Calculated properties

Ba2TiSiO6 (Fm-3m, cubic); MACE-MPA-0+D3(BJ) (machine-learned potential); ΔHf -3.08 eV per atom